DFT results

r²SCAN predicts that a cobalt interstitial defect in cubic GaP (most stable configuration on the diffusion path) (remark: a rival form or path lies close; not checked against measurements) has an isotropic elastic dipole in charge state +1 with the Fermi level at the VBM (positive for lattice expansion) of 3.4 eV.